Simulation summary

diamond cubic Si in Fd-3m, S on Si's site, neutral
functional: r2SCAN meta-GGA
remark: rough, as its electronic state depends on the k-points; sensitive to a small gap between the defect's levels
S–Si stretching force constant for the nearest Si atom: 2.2 eV/Å²
S–Si stretching force constant for the 2nd to 4th nearest Si atoms: 0.1 eV/Å²